## tetragonal NbTi$_{2}$ in I4/mmm, No. 139, (001) slab, d$_{slab}$ = 13.1 Å
GGA-PBEsol results
γ$_{surf}$: 1.74 J/m^2

## NbO2 in P-1, (100) surface, 8.3 Å film
r²SCAN results
γ$_{surf}$: 0.94 J/m^2

## MgY2Au in P4/mmm, (110) surface, 7.8 Å film
HISS+SOC results
remark: doubtful: it includes the strain energy of another functional's geometry
γ$_{surf}$: 1.11 J/m^2

## orthorhombic Ni$_{5}$Si in Cmmm, No. 65, (010) slab, d$_{slab}$ = 5.1 Å
r²SCAN results
γ$_{surf}$: 2.51 J/m^2

## monoclinic Sn$_{2}$Au$_{3}$Pd$_{2}$ in C2/m, No. 12, (010) slab, d$_{slab}$ = 8.7 Å
WC results
γ$_{surf}$: 1.26 J/m^2

## orthorhombic Nb$_{3}$SiN in Cmcm, No. 63, (110) slab, d$_{slab}$ = 12.5 Å
HISS results
remark: doubtful: it includes the strain energy of another functional's geometry
γ$_{surf}$: 2.64 J/m^2

## orthorhombic RuHfSi in Pnma, No. 62, (010) slab, d$_{slab}$ = 8.1 Å
vdW-DF-cx results
remark: doubtful: it includes the strain energy of another functional's geometry
γ$_{surf}$: 2.88 J/m^2

## tetragonal CuZrHf$_{4}$ in P4/mmm, No. 123, (101) slab, d$_{slab}$ = 12.1 Å
MACE-MPA-0 (machine-learned potential) results
γ$_{surf}$: 1.86 J/m^2

## orthorhombic Ru$_{6}$TiSi$_{5}$ in Cmmm, No. 65, (010) slab, d$_{slab}$ = 6.2 Å
GGA-PBEsol results
γ$_{surf}$: 2.03 J/m^2

## MgRh2Bi4 in R-3m, (10-11) surface, 7.7 Å film
GGA-PBEsol results
γ$_{surf}$: 0.73 J/m^2

## monoclinic AgScSrTe$_{3}$ in P2$_{1}$/m, No. 11, (100) slab, d$_{slab}$ = 16.2 Å
PET-OMat-S (machine-learned potential) results
γ$_{surf}$: 0.45 J/m^2

## ZrTiTe3 in P21/m, (010) surface, 3.8 Å film
GGA-PBEsol results
γ$_{surf}$: 0.62 J/m^2

## hexagonal Ag$_{3}$Y$_{3}$Si$_{2}$Ge in P$\bar{6}$2m, No. 189, (10$\bar{1}$0) slab, d$_{slab}$ = 12.1 Å
MS-PBEl results
remark: doubtful: it includes the strain energy of another functional's geometry
γ$_{surf}$: 1.47 J/m^2

## monoclinic MnCoS$_{3}$ in P2$_{1}$/m, No. 11, (010) slab, d$_{slab}$ = 6.5 Å
GGA-PBEsol results
remark: doubtful
γ$_{surf}$: 0.78 J/m^2

## MgCuInTe3 in Cm, (010) surface, 4.4 Å film
MS0 results
remark: doubtful: it includes the strain energy of another functional's geometry
γ$_{surf}$: 0.28 J/m^2

## hexagonal AlYMg in P$\bar{6}$2m, No. 189, (10$\bar{1}$0) slab, d$_{slab}$ = 6.3 Å
HSE results
remark: doubtful: it includes the strain energy of another functional's geometry
γ$_{surf}$: 1.41 J/m^2

## tetragonal CuNi$_{2}$Hf in I4/mmm, No. 139, (100) slab, d$_{slab}$ = 7.5 Å
HISS+SOC results
remark: doubtful: it includes the strain energy of another functional's geometry
γ$_{surf}$: 2.29 J/m^2

## tetragonal GaZn$_{2}$AgS$_{4}$ in I$\bar{4}$2m, No. 121, (100) slab, d$_{slab}$ = 13.7 Å
HSE results
γ$_{surf}$: 0.70 J/m^2

## SrSeO3 in Pnma, (100) surface, 12.5 Å film
r2SCAN+D3(BJ)-ATM results
γ$_{surf}$: 0.44 J/m^2

## hexagonal NiScLaP$_{2}$ in P6$_{3}$mc, No. 186, (10$\bar{1}$0) slab, d$_{slab}$ = 3.5 Å
HSE results
remark: doubtful: it includes the strain energy of another functional's geometry
γ$_{surf}$: 1.56 J/m^2

## BaPt2As2 in I4/mmm, (100) surface, 6.7 Å film
r²SCAN results
γ$_{surf}$: 0.85 J/m^2

## tetragonal CuCo$_{2}$Ru in I$\bar{4}$m2, No. 119, (100) slab, d$_{slab}$ = 5.3 Å
rMS-RPBEl results
remark: doubtful: it includes the strain energy of another functional's geometry
γ$_{surf}$: 2.29 J/m^2

## triclinic Sr$_{2}$GeAsSb in P$\bar{1}$, No. 2, (100) slab, d$_{slab}$ = 13.5 Å
r²SCAN results
γ$_{surf}$: 0.52 J/m^2

## tetragonal PdTa$_{5}$ in P4/mmm, No. 123, (110) slab, d$_{slab}$ = 4.6 Å
HSE results
remark: doubtful: it includes the strain energy of another functional's geometry
γ$_{surf}$: 2.56 J/m^2